Calculated properties

rhombohedral Ba2LaSbO6 (R-3, rhombohedral) by PBE => theoretical lowest direct bandgap 3.849 eV
FeSb2 (Pa-3) by LDA (remark: doubtful: it includes the strain energy of another functional's geometry) => formation energy from the elements 0.21 eV atom⁻¹ [measured: FeSb2 (Pnnm): formation enthalpy = -15.1 kJ/mol, or -0.0522 eV/atom (298 K)]
Cs2Au2I3Cl3 (Fmm2) by PBE => effective mass of electrons 0.41 m_0
tetragonal WGeSi (I4mm, tetragonal), biaxial ε∥ = -1.5%, (001) plane by PBE => density of electronic states g(E) within roughly 0.2 eV on either side of the Fermi level 0.186 states/eV per atom, ⟨vF⟩ 4.873 10⁵ m/s, E_strained − E_unstrained 9.646 meV atom⁻¹, average in-plane normal stress (+ tensile, − compressive) -7.183 GPa
monoclinic ordered PtSi0.25Ge0.75 (Pm, monoclinic), biaxially strained by +3% in the (001) plane, cell otherwise fixed by PBEsol => density of electronic states g(E) within roughly 0.2 eV on either side of the Fermi level 0.268 states/eV per atom, E_strained − E_unstrained 30.60 meV atom⁻¹, average in-plane normal stress (+ tensile, − compressive) 9.630 GPa
rhombohedral ScTaO2S2 (R-3m, rhombohedral) by r²SCAN (remark: doubtful: the gap is so narrow that the bands may be inverted) => effective mass of electrons 1.31 m_0
orthorhombic PdNi7 (Pmmm, orthorhombic), biaxial ε∥ = +1.5%, (001) plane by LDA => total magnetic moment per atom 0.59 μ_B/atom
orthorhombic ZrVSiGe (Pmm2, orthorhombic), biaxial ε∥ = +2.4%, (001) plane by PBEsol => lattice strain perpendicular to the (001) planes -3.347 %
trigonal Ge2BiGaTe5 (P3m1, trigonal) by rev-vdW-DF2 => volume per atom 29.0 Å^3/atom
tetragonal MnFeNi6 (P4/mmm, tetragonal), biaxial ε∥ = -1.2%, (110) plane by PBE => lattice strain perpendicular to the (110) planes 0.826 %
BaSb2Te4, sheet by LDA => theoretical band-gap energy 0.86 eV
Ga5Al3Se6S2 (P3m1) by SevenNet-0+D3(BJ) (machine-learned potential) => formation energy from the elements -0.65 eV atom⁻¹